DFT results

Task: estimate the DFT (r2SCAN) result for sigma-9 (114)[11̄0] symmetric tilt grain boundary in bcc Mo containing Ir (one segregated atom for every 0.84 nm² of boundary) (remark: this method missed its lab check).
Answer: minimum segregation energy over all sites, relative to a substitutional site in bulk Mo (negative if bound) -1.48 eV